In experiments on Ga2S3 (γ, F-43m) at ambient pressure, the electronic permittivity is 5.8 (298 K, infrared reflectivity). With DFT (r2SCAN), we obtain for α′-Ga2S3 (Cc, no. 9) (P = 2 GPa) a frequency of the lowest Γ-point optical mode (negative values denote imaginary frequencies) of 73.31 cm^-1, an ε∞ (isotropic average) of 5.644 and an orientationally averaged refractive index in the long-wavelength limit of 2.376.
With hybrid DFT (HSE06), we obtain for Hf3MoIr2 (Cmmm, no. 65) a frequency of the lowest Γ-point optical mode (negative values denote imaginary frequencies) of 93.30 cm^-1.
With MACE-MPA-0 (machine-learned potential), we obtain for Sr2P2O7 (C2/m, no. 12) a frequency of the lowest Γ-point optical mode (negative values denote imaginary frequencies) of 58.92 cm^-1.
Calculations on CaBiSe3 (C2/m) with DFT (r2SCAN) yield a frequency of the lowest Γ-point optical mode (negative values denote imaginary frequencies) of -31.33 cm^-1.
Calculations on Cs3NaAuI2Cl (Pm, no. 6) with DFT (r2SCAN) yield a frequency of the lowest Γ-point optical mode (negative values denote imaginary frequencies) of 23.66 cm^-1, an ε∞ (isotropic average) of 2.769 and an orientationally averaged refractive index in the long-wavelength limit of 1.664.
Calculations on HfPdCuGa2 (I-4m2, no. 119) with DFT (r2SCAN) yield a frequency of the lowest Γ-point optical mode (negative values denote imaginary frequencies) of 79.44 cm^-1.
With MACE-MPA-0 (machine-learned potential), we obtain for Zr2Au2GaAl (P-6m2, no. 187) a frequency of the lowest Γ-point optical mode (negative values denote imaginary frequencies) of -74.46 cm^-1.
Calculations on Ta3Mo3Pt2 (R32, no. 155) with DFT (PBEsol) yield a frequency of the lowest Γ-point optical mode (negative values denote imaginary frequencies) of 86.84 cm^-1.
With PET-OMat-S (machine-learned potential), we obtain for PdCu5 (Cmmm, no. 65) a frequency of the lowest Γ-point optical mode (negative values denote imaginary frequencies) of 128.0 cm^-1.
Calculations on Cd5SSe4 (R3m, no. 160) with DFT-LDA yield a frequency of the lowest Γ-point optical mode (negative values denote imaginary frequencies) of 22.17 cm^-1.
Calculations on Au5Ag (P4/mmm, no. 123) with DFT (r2SCAN) yield a frequency of the lowest Γ-point optical mode (negative values denote imaginary frequencies) of 34.69 cm^-1.
Calculations on ilmenite-type LiNbO3 (under +3% shear between [1-100] and [11-20]) with DFT (r2SCAN) yield a frequency of the lowest Γ-point optical mode (negative values denote imaginary frequencies) of 172.9 cm^-1.
Calculations on MgCdSSe (Pmm2) (at 1 GPa) with DFT (PBEsol) yield a frequency of the lowest Γ-point optical mode (negative values denote imaginary frequencies) of 59.66 cm^-1, a mean phonon thermal conductivity κph at a temperature of 300 K of 7.394 W/(m·K) and an isotropic average of the lattice thermal conductivity tensor at 300 K in the absence of isotopic disorder of 7.612 W/(m·K).
With r2SCAN+rVV10, we obtain for MnNiPdS6 (P312, no. 149) (remark: not the ground state) a frequency of the lowest Γ-point optical mode (negative values denote imaginary frequencies) of 128.5 cm^-1.
Calculations on Ga5Al3Sb4As4 (Amm2, no. 38) (uniaxially strained by +1.5% along [100]) with DFT (r2SCAN) yield a frequency of the lowest Γ-point optical mode (negative values denote imaginary frequencies) of 53.23 cm^-1.
Calculations on TaMoZnPt (Pmmm) with MACE-MPA-0 (machine-learned potential) yield a frequency of the lowest Γ-point optical mode (negative values denote imaginary frequencies) of 84.32 cm^-1.
With SevenNet-l3i5 (machine-learned potential), we obtain for Mg2SnGeSe6 (R3, no. 146) a frequency of the lowest Γ-point optical mode (negative values denote imaginary frequencies) of 55.28 cm^-1.
With DFT (PBEsol), we obtain for Ga2AlN3 (I-4m2, no. 119) (biaxially strained by -2.25% in the (110) plane, cell otherwise fixed) a frequency of the lowest Γ-point optical mode (negative values denote imaginary frequencies) of 173.1 cm^-1, an ε∞ (isotropic average) of 5.263 and an orientationally averaged refractive index in the long-wavelength limit of 2.294.
Calculations on BiSc2AlN4 (Pmmm, no. 47) with hybrid DFT (HSE06) yield a frequency of the lowest Γ-point optical mode (negative values denote imaginary frequencies) of -231.8 cm^-1.
When Al4C3 (R-3m) is measured, the refractive index is 2.7 (at 589 nm, single value). Calculations on rhombohedral Al4C3 with DFT (PBEsol) yield a frequency of the lowest Γ-point optical mode (negative values denote imaginary frequencies) of 167.9 cm^-1, an ε∞ (isotropic average) of 8.094, an orientationally averaged refractive index in the long-wavelength limit of 2.845 and a birefringence Δn (ne − no) of 0.241.
With HSE06+D3(BJ), we obtain for SOCl2 (P21/m, no. 11) (P = 4 GPa) a frequency of the lowest Γ-point optical mode (negative values denote imaginary frequencies) of 65.30 cm^-1.
With DFT (r2SCAN), we obtain for Ga2SiS (I-42d) (+2% uniaxial strain along [100]) a frequency of the lowest Γ-point optical mode (negative values denote imaginary frequencies) of 83.51 cm^-1, an ε∞ (isotropic average) of 10.27 and an orientationally averaged refractive index in the long-wavelength limit of 3.205.
Calculations on ZnSiAs2 (R3m, no. 160) (ε_biax = -1% in the (11-20) plane) with DFT (PBEsol) yield a frequency of the lowest Γ-point optical mode (negative values denote imaginary frequencies) of 58.60 cm^-1.
Calculations on YCuS2 (P3m1, no. 156) (constrained to the YCuSe2 lattice) with DFT (r2SCAN) yield a frequency of the lowest Γ-point optical mode (negative values denote imaginary frequencies) of -35.65 cm^-1.